Simulation summary

formula; space group; system; functional; calculated widest gap near the Fermi level [eV]; calculated gap between filled and empty levels [eV]
Ga2Al2SnO8; C2/m; substitutional chlorine on the oxygen site (site 2 of 4), 4.17% Cl; GGA-PBEsol; 2.481; 0.000